DFT results

## [Ru(C5H8NO4)(OH)(H2O)3]⁺(aq), octahedral, doublet, ligand bound by 1 amine N and 1 carboxyl O, protonated at carboxyl O; ligand, in any protonation state: L-glutamate
ωB97M-V/SMD//B3LYP-D4 with no outer waters results
IAO-derived charge on the ruthenium atom: 1.29 e
intrinsic atomic orbital charge on the L-glutamate ligand: -0.26 e
mean net charge per inner-sphere water molecule in the intrinsic atomic orbital basis: 0.15 e
hydroxo ligand charge q(OH) from IAO population analysis: -0.49 e
intrinsic atomic orbital (IAO) charge of the most positive hydrogen: 0.446 e
atomic spin population of ruthenium: 0.87

## aqueous [Ru(NH2OH)(OH)(H2O)4]²⁺, octahedral, doublet, ligand bound by 1 amine N, protonated at O on N; ligand, in any protonation state: hydroxylamine
ωB97M-V/SMD//B3LYP-D4 with no outer waters results
IAO-derived charge on the ruthenium atom: 1.31 e
IAO charge on the NH2OH ligand: 0.32 e
mean net charge per inner-sphere water molecule in the intrinsic atomic orbital basis: 0.20 e
hydroxo ligand charge q(OH) from IAO population analysis: -0.45 e
intrinsic atomic orbital (IAO) charge of the most positive hydrogen: 0.450 e
atomic spin population of ruthenium: 0.84

## aqueous-phase [RuI(H2O)5]2+, octahedral, doublet
ωB97M-V/SMD//B3LYP-D4 with no outer waters results
IAO-derived charge on the ruthenium atom: 1.25 e
IAO charge q(I) of the ligand atom: -0.40 e
mean net charge per inner-sphere water molecule in the intrinsic atomic orbital basis: 0.23 e
intrinsic atomic orbital (IAO) charge of the most positive hydrogen: 0.457 e
atomic spin population of ruthenium: 0.93

## aqueous [RuF4(OH)(H2O)]⁻, octahedral, triplet
ωB97M-V/SMD//B3LYP-D4 with no outer waters results
IAO-derived charge on the ruthenium atom: 1.83 e
mean IAO partial charge on the F ligands: -0.64 e
hydroxo ligand charge q(OH) from IAO population analysis: -0.44 e
intrinsic atomic orbital (IAO) charge of the aqua ligand: 0.17 e
intrinsic atomic orbital (IAO) charge of the most positive hydrogen: 0.444 e
atomic spin population of ruthenium: 1.66

## [Ru(C3H2O4)(H2O)4] in aqueous solution, octahedral, singlet, ligand bound by 2 carboxyl O; ligand, in any protonation state: malonate
ωB97M-V/SMD//B3LYP-D4 with no outer waters results
IAO-derived charge on the ruthenium atom: 0.90 e
intrinsic atomic orbital charge on the malonate ligand: -1.52 e
mean net charge per inner-sphere water molecule in the intrinsic atomic orbital basis: 0.16 e
intrinsic atomic orbital (IAO) charge of the most positive hydrogen: 0.433 e

## aqueous-phase [Ru(C6H5O2)(H2O)4]2+, octahedral, doublet, ligand bound by 1 phenolic O and 1 phenolic OH, protonated at coordinated phenolic O; ligand, in any protonation state: catecholate
ωB97M-V/SMD//B3LYP-D4 with no outer waters results
IAO-derived charge on the ruthenium atom: 1.36 e
intrinsic atomic orbital charge on the catecholate ligand: -0.26 e
mean net charge per inner-sphere water molecule in the intrinsic atomic orbital basis: 0.23 e
intrinsic atomic orbital (IAO) charge of the most positive hydrogen: 0.455 e
atomic spin population of ruthenium: 0.81

## aqueous [RuF(H2O)5]⁺, octahedral, singlet
ωB97M-V/SMD//B3LYP-D4 with no outer waters results
IAO-derived charge on the ruthenium atom: 0.96 e
IAO charge q(F) of the ligand atom: -0.76 e
mean net charge per inner-sphere water molecule in the intrinsic atomic orbital basis: 0.16 e
intrinsic atomic orbital (IAO) charge of the most positive hydrogen: 0.434 e

## aqueous [RuO2F3(H2O)]⁻, distorted octahedral, triplet
ωB97M-V/SMD//B3LYP-D4 with no outer waters results
IAO-derived charge on the ruthenium atom: 1.92 e
mean IAO partial charge on the F ligands: -0.66 e
average net charge per oxo ligand from IAO population analysis: -0.53 e
intrinsic atomic orbital (IAO) charge of the aqua ligand: 0.11 e
intrinsic atomic orbital (IAO) charge of the most positive hydrogen: 0.433 e
atomic spin population of ruthenium: 1.06

## aqueous-phase [Ru(CH3S)(H2O)5]2+, octahedral, doublet, ligand bound by 1 thiol S; ligand, in any protonation state: methanethiolate
ωB97M-V/SMD//B3LYP-D4 with no outer waters results
IAO-derived charge on the ruthenium atom: 1.08 e
intrinsic atomic orbital charge on the methanethiolate ligand: -0.08 e
mean net charge per inner-sphere water molecule in the intrinsic atomic orbital basis: 0.20 e
intrinsic atomic orbital (IAO) charge of the most positive hydrogen: 0.446 e
atomic spin population of ruthenium: 0.67

## aqueous-phase [Ru(C6H4NO2)(H2O)4]2+, octahedral, doublet, ligand bound by 1 carboxyl O and 1 ring N; ligand, in any protonation state: picolinate
ωB97M-V/SMD//B3LYP-D4 with no outer waters results
IAO-derived charge on the ruthenium atom: 1.36 e
intrinsic atomic orbital charge on the picolinate ligand: -0.28 e
mean net charge per inner-sphere water molecule in the intrinsic atomic orbital basis: 0.23 e
intrinsic atomic orbital (IAO) charge of the most positive hydrogen: 0.456 e
atomic spin population of ruthenium: 0.92

## aqueous-phase [Ru(NH2OH)2(H2O)4]2+, octahedral, singlet, ligand bound by 2 amine N, protonated at O on N ×2; ligand, in any protonation state: hydroxylamine
ωB97M-V/SMD//B3LYP-D4 with no outer waters results
IAO-derived charge on the ruthenium atom: 0.84 e
mean IAO partial charge per coordinated NH2OH: 0.24 e
mean net charge per inner-sphere water molecule in the intrinsic atomic orbital basis: 0.17 e
intrinsic atomic orbital (IAO) charge of the most positive hydrogen: 0.440 e

## [Ru(C4H5NO4)(H2O)3]⁺(aq), octahedral, doublet, ligand bound by 1 amine N and 2 carboxyl O; ligand, in any protonation state: L-aspartate
ωB97M-V/SMD//B3LYP-D4 with no outer waters results
IAO-derived charge on the ruthenium atom: 1.32 e
intrinsic atomic orbital charge on the L-aspartate ligand: -0.92 e
mean net charge per inner-sphere water molecule in the intrinsic atomic orbital basis: 0.20 e
intrinsic atomic orbital (IAO) charge of the most positive hydrogen: 0.450 e
atomic spin population of ruthenium: 0.92

## aqueous-phase [Ru(C2H3O3)(H2O)4]2+, octahedral, doublet, ligand bound by 1 alcohol OH and 1 carboxyl O, protonated at coordinated alcohol O; ligand, in any protonation state: glycolate
ωB97M-V/SMD//B3LYP-D4 with no outer waters results
IAO-derived charge on the ruthenium atom: 1.41 e
intrinsic atomic orbital charge on the glycolate ligand: -0.37 e
mean net charge per inner-sphere water molecule in the intrinsic atomic orbital basis: 0.24 e
intrinsic atomic orbital (IAO) charge of the most positive hydrogen: 0.456 e
atomic spin population of ruthenium: 0.91

## [Ru(CH4N2S)(H2O)5]3+ cation in aqueous media, octahedral, doublet, ligand bound by 1 S; ligand, in any protonation state: thiourea
ωB97M-V/SMD//B3LYP-D4 with no outer waters results
IAO-derived charge on the ruthenium atom: 1.22 e
intrinsic atomic orbital charge on the thiourea ligand: 0.62 e
mean net charge per inner-sphere water molecule in the intrinsic atomic orbital basis: 0.23 e
intrinsic atomic orbital (IAO) charge of the most positive hydrogen: 0.456 e
atomic spin population of ruthenium: 0.85

## [RuF5(OH)]³⁻ anion in water, octahedral, doublet
ωB97M-V/SMD//B3LYP-D4 with no outer waters results
IAO-derived charge on the ruthenium atom: 1.49 e
mean IAO partial charge on the F ligands: -0.77 e
hydroxo ligand charge q(OH) from IAO population analysis: -0.63 e
intrinsic atomic orbital (IAO) charge of the most positive hydrogen: 0.359 e
atomic spin population of ruthenium: 0.90

## aqueous [RuF4(H2O)2], octahedral, triplet
ωB97M-V/SMD//B3LYP-D4 with no outer waters results
IAO-derived charge on the ruthenium atom: 1.89 e
mean IAO partial charge on the F ligands: -0.59 e
mean net charge per inner-sphere water molecule in the intrinsic atomic orbital basis: 0.23 e
intrinsic atomic orbital (IAO) charge of the most positive hydrogen: 0.456 e
atomic spin population of ruthenium: 1.67